Simulation summary

| Compound | Space group | Case | Theory | Relative coherence contribution to the lattice thermal conductivity at 300 K (BTE, r2SCAN, one element's mass changed) [%] | Four-phonon scattering fraction for heat-carrying modes at 300 K from the Boltzmann transport equation with r2SCAN and an altered atomic mass for one element [%] | Phonon mean free path at 50% cumulative lattice thermal conductivity at 300 K (BTE, r2SCAN, one element's mass changed) [nm] | κ_L along a at 300 K (BTE, r2SCAN, one element's mass modified) [W/m-K] | Phonon thermal conductivity along the b axis at T = 300 K from r²SCAN Boltzmann transport calculations with the mass of one atomic species modified [W/m-K] | Lattice thermal conductivity along the c axis at 300 K (BTE, r2SCAN, one element's mass modified) [W/m-K] |
|---|---|---|---|---|---|---|---|---|---|
| K3OI | Pm-3m | temperature: 300, mass of: I, mass: 197.0 | Boltzmann equation in r2SCAN, with I's mass set to 197 | 16.99 | 21.8 | 1.9 | 0.73 | 0.73 | 0.73 |